Simulation summary

* NaCa2GaO4 [I-42m]: MACE-MPA-0 (machine-learned potential) (remark: doubtful: it relaxed to a cell whose proportions differ from the given one's by over 8%) E$_{f}$ -2.46 eV per atom
* C$_{4}$H$_{6}$ [C2/m, monoclinic]: r²SCAN+D3(BJ) (remark: doubtful) hole effective mass (harmonic mean over directions) 1.335 m_0
* antifluorite Mg2Ge [Fm-3m], +2% uniaxial strain along [001]: SCAN strong-absorption onset (α = 10 μm⁻¹) 2.033 eV, reflectance at 589 nm 48.58 %, real part of the complex refractive index at 589 nm 5.499, k at 589 nm 0.733, real part of the complex refractive index at 193 nm 0.544, k at 193 nm 2.201 [lab value: unstrained Mg2Ge (Fm-3m): refractive index 3.9 (at 550 nm, approximate value)]
* triclinic C6H12AgN2O8 [P-1]: vdW-DF-cx electronic DOS in a window of about ±0.4 eV centered on the Fermi energy 0.097 states/eV per atom
* Sn$_{8}$S$_{4}$SeTe$_{3}$ [C2/m, monoclinic], -2% uniaxial strain along [001]: r²SCAN unit-cell parameter a 14.19 Å, cell parameter along the b axis 4.300 Å, c lattice constant 14.56 Å, calculated density 5.826 g/cc, average nearest-neighbor distance ⟨d$_{NN}$⟩ 2.923 Å, shortest S nearest-neighbour distance 2.852 Å
* AgZnNbO$_{4}$ [I$\bar{4}$, tetragonal], -1.5% biaxial strain in the (001) plane: PBEsol theoretical minimum vertical band gap 2.446 eV
* Nb$_{2}$Sn$_{3}$S$_{3}$Se$_{7}$ [P3m1, trigonal]: MS-B86bl theoretical E$_{gap}$ 0.00 eV
* MoSnS2Se2 [C2/m]: HSE06 (remark: doubtful: it includes the strain energy of another functional's geometry) E$_{f}$ -0.33 eV per atom
* GaNbO$_{4}$ [C2/m, monoclinic]: PBEsol E$_{f}$ -2.45 eV per atom
* Mg$_{2}$SiO$_{4}$ [P$\bar{3}$m1, trigonal]: HSE06 theoretical E$_{gap}$ 6.59 eV [lab value: Mg2SiO4 (forsterite, Pnma): band gap 8.4 eV (single crystal)]
* AuGaTe$_{2}$ [I$\bar{4}$2d, tetragonal]: r²SCAN calculated density 7.213 g/cc, average nearest-neighbor distance ⟨d$_{NN}$⟩ 2.675 Å, unit-cell parameter a 6.256 Å, c lattice constant 12.28 Å, avg. NN distance at the Au site (4 neighbors) 2.727 Å
* V$_{2}$O$_{5}$ [Pbam, orthorhombic], +3% shear strain between [010] and [001]: r²SCAN (remark: doubtful) hole effective mass (harmonic mean over directions) 2.317 m_0